First-principles data

the gas-phase dissociative electron attachment e⁻ + GeH2(vinyl) → GeH(vinyl) + H⁻ by r²SCAN-D4//ωB97X-D3(BJ) (remark: not checked against measurements) -> minimum energy thermochemically required for the reaction at 0 K 1.81 eV